DFT results

Calculations on the (11-20) surface of PbGeTeO6 (P312) (10.2 Å thick) with N12 yield an electron affinity of 4.5 eV. With r2SCAN, we obtain for a neutral Mg vacancy in MgCd3O4 (Cmmm) (32-atom cell, from the pure elements) a formation energy of 7.3 eV. With r²SCAN+D3(BJ), we obtain for NaMg2InSe4 (I-42m) a volume of 28 Å³ per atom. With RS-DDH, we obtain for Mg replacing Al (site 4 of 5) in indium aluminum nitride (In3Al5N8) (Cm) (sublattice concentration 1/10) (remark: doubtful) a net spin moment of the cell of 1 μB. Calculations on Bi replacing Sb (site 1 of 3) in In5GaP3Sb3 (P3m1) (sublattice concentration 1/9) with r²SCAN+D4 (remark: doubtful: it includes the strain energy of another functional's geometry) yield a substitution energy of 0.5 eV. Calculations on Hf3Ti2In intermetallic (Cmmm) with PBEsol (remark: without LO-TO splitting) yield a highest zone-center phonon of 221 cm⁻¹. With TASK, we obtain for a neutral O interstitial defect in VPt12Au3 intermetallic (P4/mmm) (simulation box of 32 atoms) a density of states within about 0.4 eV of the Fermi level of 0.921 states/eV per atom. With PBEsol+D3(BJ), we obtain for a neutral S-site vacancy (site 3 of 3) in Zn6S3Se2Te (P3m1) (relative to the pure elements, supercell of 36 atoms) (remark: doubtful: it includes the strain energy of another functional's geometry) a formation energy of 4.4 eV. Calculations on Li5Cu intermetallic (Amm2) with AM05 (remark: doubtful: it includes the strain energy of another functional's geometry) yield a formation energy of 0.1 eV per atom. Calculations on Mn substituting for Ti in ZrTi2V3C6 (C2/m) (1 in 4) with PBEsol (remark: doubtful: it relaxed to a cell whose proportions differ from the given one's by over 8%) yield a density of states within about 0.4 eV of the Fermi level of 0.459 states/eV per atom, a spin polarisation near the Fermi level of 3.71 %, a net spin moment of the cell of 1.568 μB and a largest spin moment on one atom of 1.860 μB. With PBEsol, we obtain for Hf substituting for Ta (next to 4 Mo and 4 W) in Ta4W3Mo (Pmmm) (1 in 16) a substitution energy of 0.6 eV. Calculations on Cu2InSn intermetallic (Pmmn) with r2SCAN yield a volume of 18 Å³ per atom.